DFT results

r2SCAN+rVV10 predicts that Ba2F2Sb3Sr4 [I4/mmm, No. 139] has an interband ε2 (3 eV) of 6.8 and an interband ε2 (5 eV) of 6.1. r2SCAN gives LuPtSi [Pnma] an interband ε2 (3 eV) of 11 and an interband ε2 (5 eV) of 9.1. r2SCAN predicts that Cu4FeSc5 [P4/mmm, No. 123] has an interband ε2 (0.5 eV) of 78, an interband ε2 (0.75 eV) of 34, an interband ε2 (1 eV) of 15, an interband ε2 (1.25 eV) of 12, an interband ε2 (1.5 eV) of 8.4 and an interband ε2 (2 eV) of 7.7. r2SCAN predicts that Nb9Ni2S6 [P-62m, No. 189] has an interband ε2 (0.5 eV) of 40, an interband ε2 (0.75 eV) of 28, an interband ε2 (1 eV) of 32, an interband ε2 (1.25 eV) of 26, an interband ε2 (1.5 eV) of 29 and an interband ε2 (2 eV) of 19. r2SCAN gives InPd2Zn [Fm-3m, No. 225] an interband ε2 (3 eV) of 5.8 and an interband ε2 (5 eV) of 6.8. r2SCAN gives N2V3 [R-3c, No. 167] an interband ε2 (0.5 eV) of 51, an interband ε2 (0.75 eV) of 61, an interband ε2 (1 eV) of 52, an interband ε2 (1.25 eV) of 37, an interband ε2 (1.5 eV) of 29 and an interband ε2 (2 eV) of 25. r2SCAN gives CrGaTi2 [P4/mmm, No. 123] an interband ε2 (3 eV) of 24 and an interband ε2 (5 eV) of 9.3. r2SCAN gives GaHf4Ru5 [P4/mmm, No. 123] an interband ε2 (3 eV) of 21 and an interband ε2 (5 eV) of 13. r2SCAN gives B3MoZr [Cmcm, No. 63] an interband ε2 (0.5 eV) of 55, an interband ε2 (0.75 eV) of 41, an interband ε2 (1 eV) of 32, an interband ε2 (1.25 eV) of 30, an interband ε2 (1.5 eV) of 30 and an interband ε2 (2 eV) of 25. r2SCAN predicts that Ta2Cr3Cu [P63/mmc] has an interband ε2 (0.5 eV) of 100, an interband ε2 (0.75 eV) of 57, an interband ε2 (1 eV) of 39, an interband ε2 (1.25 eV) of 36, an interband ε2 (1.5 eV) of 37 and an interband ε2 (2 eV) of 34. r2SCAN gives Sc3PtAl3Ge2 [P-62m] an interband ε2 (0.5 eV) of 22, an interband ε2 (0.75 eV) of 13, an interband ε2 (1 eV) of 16, an interband ε2 (1.25 eV) of 22, an interband ε2 (1.5 eV) of 19 and an interband ε2 (2 eV) of 21. r2SCAN predicts that Al2IrPd [P4/mmm, No. 123] has an interband ε2 (3 eV) of 7.5 and an interband ε2 (5 eV) of 6.7. r2SCAN predicts that AlSc6Sn2 [P-62m, No. 189] has an interband ε2 (3 eV) of 11 and an interband ε2 (5 eV) of 6.9. r2SCAN predicts that B4Mo3W [Amm2, No. 38] has an interband ε2 (0.5 eV) of 41, an interband ε2 (0.75 eV) of 38, an interband ε2 (1 eV) of 39, an interband ε2 (1.25 eV) of 29, an interband ε2 (1.5 eV) of 41 and an interband ε2 (2 eV) of 19. r2SCAN gives LaN3Ni [Cmmm, No. 65] an interband ε2 (0.5 eV) of 58, an interband ε2 (0.75 eV) of 25, an interband ε2 (1 eV) of 18, an interband ε2 (1.25 eV) of 14, an interband ε2 (1.5 eV) of 15 and an interband ε2 (2 eV) of 15. r2SCAN gives GaMg14Sn [P4/mmm, No. 123] an interband ε2 (0.5 eV) of 104, an interband ε2 (0.75 eV) of 83, an interband ε2 (1 eV) of 58, an interband ε2 (1.25 eV) of 40, an interband ε2 (1.5 eV) of 29 and an interband ε2 (2 eV) of 14. r2SCAN gives Sc3Al [Pm-3m] an interband ε2 (3 eV) of 8.3 and an interband ε2 (5 eV) of 5.8. r2SCAN gives CoGaGeRu [F-43m, No. 216] an interband ε2 (0.5 eV) of 26, an interband ε2 (0.75 eV) of 23, an interband ε2 (1 eV) of 26, an interband ε2 (1.25 eV) of 32, an interband ε2 (1.5 eV) of 26 and an interband ε2 (2 eV) of 18. r2SCAN predicts that MoNi3P2 [Pmc21, No. 26] has an interband ε2 (3 eV) of 15 and an interband ε2 (5 eV) of 9.9. r2SCAN predicts that MgNi3Ti2 [P4/mmm, No. 123] has an interband ε2 (0.5 eV) of 73, an interband ε2 (0.75 eV) of 45, an interband ε2 (1 eV) of 24, an interband ε2 (1.25 eV) of 16, an interband ε2 (1.5 eV) of 14 and an interband ε2 (2 eV) of 12. r2SCAN gives Heusler AlCo2Ti an interband ε2 (0.5 eV) of 8.7, an interband ε2 (0.75 eV) of 12, an interband ε2 (1 eV) of 8.4, an interband ε2 (1.25 eV) of 8.8, an interband ε2 (1.5 eV) of 13 and an interband ε2 (2 eV) of 20. r2SCAN predicts that AsGeNi [Pmn21, No. 31] has an interband ε2 (0.5 eV) of 14, an interband ε2 (0.75 eV) of 17, an interband ε2 (1 eV) of 22, an interband ε2 (1.25 eV) of 25, an interband ε2 (1.5 eV) of 23 and an interband ε2 (2 eV) of 29. r2SCAN predicts that Ta4NbMo5 [P4/mmm] has an interband ε2 (0.5 eV) of 46, an interband ε2 (0.75 eV) of 32, an interband ε2 (1 eV) of 28, an interband ε2 (1.25 eV) of 29, an interband ε2 (1.5 eV) of 20 and an interband ε2 (2 eV) of 16. r2SCAN gives Ag4Mg8Sr [I4/mmm, No. 139] an interband ε2 (3 eV) of 5.9 and an interband ε2 (5 eV) of 2.1. r2SCAN predicts that LaPd2Pt3 [P6/mmm, No. 191] has an interband ε2 (3 eV) of 13 and an interband ε2 (5 eV) of 8.0. r2SCAN gives InRu5Si4 [P4/mmm, No. 123] an interband ε2 (3 eV) of 13 and an interband ε2 (5 eV) of 7.4. r2SCAN gives Cu2Ga3Pd [Pmc21, No. 26] an interband ε2 (0.5 eV) of 106, an interband ε2 (0.75 eV) of 56, an interband ε2 (1 eV) of 40, an interband ε2 (1.25 eV) of 34, an interband ε2 (1.5 eV) of 25 and an interband ε2 (2 eV) of 23. r2SCAN gives Al4Au3Zr2 [Cmce, No. 64] an interband ε2 (3 eV) of 16 and an interband ε2 (5 eV) of 10. r2SCAN gives Bi2Ge2Mg5 [Cmce, No. 64] an interband ε2 (0.5 eV) of 29, an interband ε2 (0.75 eV) of 34, an interband ε2 (1 eV) of 22, an interband ε2 (1.25 eV) of 23, an interband ε2 (1.5 eV) of 25 and an interband ε2 (2 eV) of 27. r2SCAN gives AgAuIn [P4/nmm, No. 129] an interband ε2 (0.5 eV) of 51, an interband ε2 (0.75 eV) of 51, an interband ε2 (1 eV) of 29, an interband ε2 (1.25 eV) of 18, an interband ε2 (1.5 eV) of 14 and an interband ε2 (2 eV) of 8.9. r2SCAN predicts that CaIrSi2 [Cmcm, No. 63] has an interband ε2 (0.5 eV) of 31, an interband ε2 (0.75 eV) of 27, an interband ε2 (1 eV) of 19, an interband ε2 (1.25 eV) of 19, an interband ε2 (1.5 eV) of 17 and an interband ε2 (2 eV) of 13. r2SCAN gives NbPdRh2 [P4/mmm, No. 123] an interband ε2 (0.5 eV) of 21, an interband ε2 (0.75 eV) of 38, an interband ε2 (1 eV) of 35, an interband ε2 (1.25 eV) of 38, an interband ε2 (1.5 eV) of 43 and an interband ε2 (2 eV) of 42.